Simulation summary

| compound | symmetry | theory | remark | energy of mixing ΔE_mix (reference states: Hf3Ru3Ge2Si and Zr3Ru3Ge2Si, both in space group P-62m) [meV/atom] |
|---|---|---|---|---|
| Ru3Zr2HfGe2Si | Amm2 | DFT-HSE06 | doubtful: the cell and its end members may not have kept one structure | -0.185 |
| Ru3ZrHf2Ge2Si | Amm2 | MACE-MPA-0 (machine-learned potential) | doubtful: the cell and its end members may not have kept one structure | -0.508 |